Within r2SCAN+U, monoclinic Li4Cr2Ti3V3O16 (Cm, monoclinic) is found to have a density of 4.07 g cm⁻³ and an energy above the convex hull of competing phases of 29 meV per atom. hexagonal Hf2Al3C4 (P6_3/mmc, hexagonal) was studied in LDA, where its density equals 7.90 g cm⁻³, its energy above the convex hull of competing phases equals -6 meV per atom and its electronic DOS g(E_F) equals 0.10 per eV per atom. rhombohedral NiTc3O8 (R-3m, rhombohedral) was studied in r2SCAN+U+rVV10, where its density equals 5.76 g cm⁻³, its energy above the convex hull of competing phases equals 245 meV per atom and its electronic DOS g(E_F) equals 0.38 per eV per atom. monoclinic TiNb4C4 (C2, monoclinic) was studied in r²SCAN, where its density equals 7.07 g cm⁻³, its crystal binding energy relative to isolated atoms equals 7.49 eV atom⁻¹ and its electronic DOS g(E_F) equals 0.365 per eV per atom. Ca2Pd2Bi (Immm) was studied in r²SCAN, where its density equals 7.10 g cm⁻³, its crystal binding energy relative to isolated atoms equals 3.72 eV atom⁻¹ and its electronic DOS g(E_F) equals 0.36 per eV per atom. NaCl-type ThGe was studied in r²SCAN, where its density equals 8.95 g cm⁻³, its energy above the convex hull of competing phases equals -157 meV per atom, its crystal binding energy relative to isolated atoms equals 5.81 eV atom⁻¹ and its electronic DOS g(E_F) equals 0.23 per eV per atom. In the lab, ThGe (Fm-3m) shows a density of 9.15 g/cm³ (NaCl type, pycnometry). Within r²SCAN, tetragonal Pd5PbSb (P4/mmm, tetragonal) is found to have a density of 11.44 g cm⁻³, an energy above the convex hull of competing phases of 22 meV per atom, a crystal binding energy relative to isolated atoms of 4.06 eV atom⁻¹ and an electronic DOS g(E_F) of 0.39 per eV per atom. rhombohedral ordered In1.5Al0.5O3 (R-3, rhombohedral) was studied in r²SCAN, where its density equals 6.56 g cm⁻³, its energy above the convex hull of competing phases equals 25 meV per atom and its crystal binding energy relative to isolated atoms equals 4.97 eV atom⁻¹. Within r2SCAN+U, ScCrTeO6 (P321) is found to have a density of 5.30 g cm⁻³ and an energy above the convex hull of competing phases of 7 meV per atom. Within r²SCAN, SrO2 (I4/mmm) is found to have a density of 4.75 g cm⁻³, an energy above the convex hull of competing phases of 10 meV per atom and a crystal binding energy relative to isolated atoms of 4.56 eV atom⁻¹. In experiments on SrO2 (I4/mmm), the density is 4.78 g/cm³ (tetragonal, 298 K). rhombohedral V4C3 (R-3m, rhombohedral) was studied in r²SCAN, where its density equals 5.85 g cm⁻³, its crystal binding energy relative to isolated atoms equals 6.51 eV atom⁻¹ and its electronic DOS g(E_F) equals 0.422 per eV per atom. Within r²SCAN, tetragonal YRu2P2 (I4/mmm, tetragonal) is found to have a density of 7.54 g cm⁻³, an energy above the convex hull of competing phases of -26 meV per atom, a crystal binding energy relative to isolated atoms of 5.83 eV atom⁻¹ and an electronic DOS g(E_F) of 0.38 per eV per atom. Fe6GaB2 (Immm) was studied in r²SCAN, where its density equals 7.58 g cm⁻³, its energy above the convex hull of competing phases equals 77 meV per atom, its crystal binding energy relative to isolated atoms equals 4.93 eV atom⁻¹ and its electronic DOS g(E_F) equals 0.47 per eV per atom. Sr7Al12ReO24Se2 (R3m) was studied in r²SCAN, where its density equals 3.49 g cm⁻³, its energy above the convex hull of competing phases equals 120 meV per atom and its crystal binding energy relative to isolated atoms equals 6.01 eV atom⁻¹. Within r2SCANh, triclinic ordered CuIn0.5Ga0.0625Al0.4375SeS (P1, triclinic) is found to have a density of 4.83 g cm⁻³ and an energy above the convex hull of competing phases of 38 meV per atom. pilsenite (Bi4Te3) (R-3m) was studied in r2SCAN+rVV10, where its density equals 8.35 g cm⁻³, its energy above the convex hull of competing phases equals -8 meV per atom, its crystal binding energy relative to isolated atoms equals 2.73 eV atom⁻¹ and its electronic DOS g(E_F) equals 0.02 per eV per atom. In experiments on it, the density is 8.45 g/cm³ (pilsenite). Within r2SCAN+rVV10, α-NaVO3 (C2/c, monoclinic) is found to have a density of 3.01 g cm⁻³, an energy above the convex hull of competing phases of -38 meV per atom and a crystal binding energy relative to isolated atoms of 5.44 eV atom⁻¹. In experiments on it, the density is 2.91 g/cm³ (α, monoclinic, single crystal, directly measured). cubic CdSc2O4 (Fd-3m, cubic) was studied in r²SCAN, where its density equals 4.86 g cm⁻³, its energy above the convex hull of competing phases equals 2 meV per atom and its crystal binding energy relative to isolated atoms equals 6.04 eV atom⁻¹. Within r2SCANh, monoclinic Sr15ZnGe16O48 (Cm, monoclinic) is found to have a density of 6.33 g cm⁻³ and an energy above the convex hull of competing phases of 107 meV per atom. Within r²SCAN, trigonal AgAuSc2O4 (P-3m1, trigonal) is found to have a density of 6.90 g cm⁻³, an energy above the convex hull of competing phases of 16 meV per atom and a crystal binding energy relative to isolated atoms of 5.68 eV atom⁻¹. Within r²SCAN, monoclinic La2RhZn (P2_1/m, monoclinic) is found to have a density of 7.16 g cm⁻³, an energy above the convex hull of competing phases of 20 meV per atom, a crystal binding energy relative to isolated atoms of 4.26 eV atom⁻¹ and an electronic DOS g(E_F) of 0.69 per eV per atom. WAl15Bi8As8 (C2) was studied in r2SCAN+rVV10, where its density equals 5.51 g cm⁻³, its energy above the convex hull of competing phases equals 209 meV per atom and its crystal binding energy relative to isolated atoms equals 3.55 eV atom⁻¹. orthorhombic Ti3Sn2O10 (Cmm2, orthorhombic) was studied in r²SCAN, where its density equals 5.40 g cm⁻³, its energy above the convex hull of competing phases equals 36 meV per atom and its crystal binding energy relative to isolated atoms equals 5.95 eV atom⁻¹. TiAl35As18P18 (Pm) was studied in r2SCANh, where its density equals 3.09 g cm⁻³ and its energy above the convex hull of competing phases equals 33 meV per atom.